First-principles data

Pca2_1 HfO₂ (001) slab in vacuum (6 cation layers), polar axis ∥ c, per 1×2 cell of 52 Å²: 2 OH⁻ on the positive face, 2 H⁺ on the negative face, 2 La-for-Hf substitutions, 1 O vacancy, with La in the surface cation layer at the negative end of the polarization | PBEsol on r2SCAN+rVV10 geometries (remark: not checked against measurements; includes a lasting rearrangement of the host) | solution energy (hexagonal La₂O₃ consumed, monoclinic HfO₂ formed): -0.792 eV per La
vacuum-separated Hf₀.₅Zr₀.₅O₂ (1̄11) slab containing 6 cation layers and constructed from the monoclinic structure (space group P21/c), Hf and Zr in alternate planes, bare, doped with 1 La for Hf and 1 interstitial H per 44 Å² cell, dopants in the middle layers | LDA on r2SCAN+rVV10 geometries (remark: not checked against measurements) | dissolution energy of hexagonal La₂O₃ together with H₂O (displaced host cations form monoclinic HfO₂): 0.475 eV per La | abs. change in face-to-face E_vac offset (doped vs. undoped): 0.59 eV
vacuum-separated ZrO₂ (1̄11) slab containing 6 cation layers and constructed from the monoclinic structure (space group P21/c), bare, doped with 1 La for Zr and 1 interstitial H per 44 Å² cell, dopants in the outermost cation layer | r2SCAN on r2SCAN+rVV10 geometries (remark: not checked against measurements) | dissolution energy of hexagonal La₂O₃ together with H₂O (displaced host cations form monoclinic ZrO₂): -1.715 eV per La | change in the vacuum level difference across the slab relative to the undoped slab (surface closer to the dopants minus surface farther away): -1.18 eV